| Crystal | Space group | System | Theory | Remark | Result |
|---|---|---|---|---|---|
| Ba2La2O5 | P21/c | +1.5% biaxial strain in the (001) plane, other dimensions held | MGGAC | - | calculated band gap 4.4 eV |
| AlNi2Co | P4/mmm, no. 123 | - | MS-B86bl | - | magnetic moment 0.5 μB per atom |
| InAg2Cu3 | C2, no. 5 | - | AM05 | - | calculated band gap 0.0 eV |
| ZnAgCr4S8 | F-43m, no. 216 | - | r2SCAN+rVV10 | - | magnetic moment 0.8 μB per atom |
| TcCs2F6 | P-3m1, no. 164 | +2.25% [1-100]/[0001] shear strain | DFT-LDA | doubtful: the average over energy may be far from the value at the Fermi level itself, and can even change the other way | density of states within about 0.2 eV of the Fermi level 1.813 states/eV per atom |
| LaLuCu2O6 | R32 | at 4 GPa | MACE-MPA-0 (machine-learned potential) | - | volume 11 Å³ per atom |
| AuLiF2 | R-3m, no. 166 | - | DFT (PBEsol) | - | volume 12 Å³ per atom |
| Al6GaP6Sb | R3m, no. 160 | - | DFT (r2SCAN) | - | lattice constant a 3.933 Å; lattice constant c 67.73 Å; density 2.961 g/cm³; mean distance to the nearest neighbour 2.384 Å |
| CuLaO3 | R-3c, no. 167 | -1% [0001] uniaxial strain | hybrid DFT (HSE06) | - | density of states within about 0.2 eV of the Fermi level 0.160 states/eV per atom |
| Ag7Ge | Fm-3m, no. 225 | under biaxial strain of +0.5% in the (001) plane | DFT (r2SCAN) | - | volume 17 Å³ per atom |
| CdK2GeSe3S | P2, no. 3 | - | DFT (r2SCAN) | - | volume 27 Å³ per atom |
| C2H3N5O2 | P2_12_12_1, no. 19 | - | HISS | doubtful | electron effective mass 6.76 electron masses |